Computed values

| formula | space group | system | method | result |
|---|---|---|---|---|
| zinc indium aluminum sulfide ZnInAlS4 | I-4, tetragonal | - | an optimally tuned hybrid (PBE-based, with a spin-orbit correction) | offset of the lowest direct gap above the band gap, calculated with the optimally tuned hybrid 0.00 eV |
| lithium magnesium oxide Li6MgO4 | R-3m, rhombohedral | temperature: 300, bands: hse06, carriers: holes, doping: 19 | AMSET (r²SCAN's bands fitted to HSE06's, with spin-orbit coupling) | POP share of the total hole scattering rate at 300 K (pure crystal) 83 %; hole POP scattering rate at 300 K (undoped crystal) 48.6 per ps; S (AMSET, p = 10¹⁹ cm⁻³, T = 300 K) 453 uV/K |
| ThNiIn intermetallic | P-62m, hexagonal | - | r2SCAN meta-GGA | electrical resistivity at 300 K 56 uOhm cm |
| Pb2SiO4 | C2, monoclinic | - | r2SCAN meta-GGA | volume per atom 20 A^3/atom |
| LiPbO(OH) | Pmn21 | - | rev-vdW-DF2 | volume per atom 12 A^3/atom |
| palladium platinum hydride Pd2PtH2 | Imm2, orthorhombic | - | r2SCAN meta-GGA | net magnetization 0.0 μB/atom |
| sodium thallium selenide Na4TlSe | Cmcm, orthorhombic | - | GGA-PBE | volume per atom 28 A^3/atom |
| RuZn intermetallic | Pm-3m, cubic | - | r2SCAN meta-GGA | formation energy per atom 0.1 eV atom⁻¹ |
| yttrium aluminum oxide YAlO3 | R-3c, rhombohedral | - | r²SCAN+rVV10 | net magnetization 0.0 μB/atom |
| calcium aluminum tantalum oxide Ca2AlTaO6 | P2_1/c, monoclinic | - | DD-r²SCANH with spin-orbit coupling | DD-r2SCANH minimum direct gap minus fundamental gap 0.09 eV |
| lithium tantalum molybdenum oxide LiTaMoO6 | P2_1/c, monoclinic | gap: G0W0, wavelength: 285, thickness: 500 | r2SCAN meta-GGA | computed Kane energy E_P of the lowest direct interband transition 0.32 eV |
| Ar3Hg | P6_3/mmc, hexagonal | - | r²SCAN+rVV10 | volume per atom 49 A^3/atom |